compound  symmetry  system  functional  remark  result  experimental value
PdNiAgIn₂  No. 156  -  HSE06  without LO-TO splitting  ω_max(Γ) 217 1/cm  -
LaV₂CoIr  No. 63  -  BEEF-vdW  -  theoretical band gap 0.00 eV  -
BaMgAsCl  No. 129  -  PET-MAD-S 1.6 (machine-learned potential)  -  isotropic shear modulus μ (Hill approximation) 20.66 GPa; modulus of elasticity (Hill average) 52.08 GPa; C11 73.67 GPa; C12 19.74 GPa; C13 21.74 GPa; C33 54.57 GPa  -
α-cristobalite GeO2  P41212  +3% biaxial strain in the (110) plane, other dimensions held  LDA  -  theoretical Eg^dir 3.646 eV  unstrained GeO2 (rutile, P42/mnm): optical gap = 5.35 eV (direct-allowed transition)